{"formula": "ZrIrCuAl", "sg": "F-43m, #216", "case": "(110) facet, 4.4 Å film", "xc": "r2SCAN", "work function [eV]": 3.81}
{"formula": "Au2Ag8Zn", "case": "(001)-oriented film, about 12 Å thick (on the ordered crystal's own axes)", "xc": "r2SCAN", "work function [eV]": 4.28}
{"formula": "MgBi2", "sg": "C2/m, #12", "case": "(100) facet, 10.2 Å film", "xc": "rVV10", "work function [eV]": 4.33}
{"formula": "Hf5C4N", "sg": "C2/m, #12", "case": "(100) facet, 18.7 Å film", "xc": "HISS", "work function [eV]": 4.19}